A Br substitutional on Se (Br_Se) (site 1 of 4) in trigonal TaNbS2Se2 (P3m1) (25% Br) was studied in PBE+D3(BJ) (remark: doubtful), where its density of states within about 0.4 eV of the Fermi energy equals 0.554 states/eV per atom. A neutral B vacancy (V_B) (site 2 of 2) in hexagonal boron nitride (BN) (P-6m2) (36-atom cell, N-rich) was studied in rev-vdW-DF2, where its formation energy equals 7.33 eV. Within WC, a P substitutional on O (P_O) (next to 2 Ta) in orthorhombic Ba2ScTaO6 (Amm2) (1 in 18) (remark: doubtful: it includes the strain energy of another functional's geometry) is found to have a substitution energy E_sub of 6.76 eV. An atomically thin sheet of orthorhombic thallium fluoride (Pbcm) (3 layers) was studied in HSE06@PBE, where its IP equals 6.45 eV. the (010) orthorhombic CdHg2Te3 surface (Imm2) (13.8 Å film) was studied in r²SCAN (remark: doubtful: it includes the strain energy of another functional's geometry), where its surface energy γ equals 0.15 J/m². Within r²SCAN, the (11-20) hexagonal YTeCl surface (P63mc) (6.4 Å film) is found to have an average nearest-neighbour interatomic distance of 2.727 Å, a distance between the top and bottom atomic planes of the slab of 4.913 Å and a closest atom–atom distance of 2.611 Å. the (100) monoclinic AgAl5 surface (C2/m) (21.2 Å film) was studied in PW91 (remark: doubtful: it includes the strain energy of another functional's geometry), where its surface energy γ equals 0.78 J/m². A Ge substitutional on B (Ge_B) in tetragonal InBP2 (P-4m2) (1 in 8) was studied in GGA-PBE, where its computed E_gap (HOMO-LUMO) equals 0.000 eV.